First-principles data

Formula	System	Method	Remark	Result
bare Pt(111) surface	surface Pt atom (bonded to 9 Pt, and to C of the adsorbate; 0.1 Å above the adsorbate-free surface's top heavy atom; one of 3 alike) beside the adsorbed product of the step CCTBA → CO* + C11H10Co2O5* (CCTBA dissociates at its Co-C bond), coverage 0.94 per nm²	r²SCAN on r²SCAN+rVV10 geometries	the program warned about the relaxation's electronic state; the product may have lower forms	Q_Bader of Pt (ground state) 0.06 e; Bader charge on core-ionised Pt, counting the hole's positive charge 0.12 e; difference between the highest and lowest initial-state Pt 4f7/2 shifts of like atoms 0.07 eV
an extra Pt atom in hydrogenated amorphous silicon carbonitride (SiCN:H) with 39% H	charge +1, mean over cells' lowest sites	r2SCAN	the glass is a bond-switching model	Bader charge of Pt -0.70 e; net spin moment 1 Bohr magnetons
interstitially incorporated Pt in amorphous W4N	relaxed from the largest voids, mean over sites	r2SCAN	a learned potential made the glass	net Bader charge on Pt in the relaxed resting position -1.32 e; atoms-in-molecules (AIM) volume of Pt at its stable site 19.0 Å³; magnetic moment of Pt at rest 0 Bohr magnetons; nearest-neighbor distance of Pt in the relaxed structure 2.53 angstrom